DFT results

Crystal & Symmetry & System & Functional & Remark & Result \\
\hline
CaMgPb$_2$ & Fm$\bar{3}$m, no. 225 & wavelength: 555, thickness: 10 & PBEsol, for the best-conducting or the mean polarisation & above a zero of ε1 at 2.71 eV that is too damped to count & energy of the lowest plasmon for the best-conducting or the mean polarisation 11.91 eV \\
F$_5$K$_5$O$_6$Ti$_3$ & P2$_1$/m, no. 11 & - & r2SCAN+rVV10, at 0 K, by one route & - & spontaneous polarisation 0.0 μC/cm² \\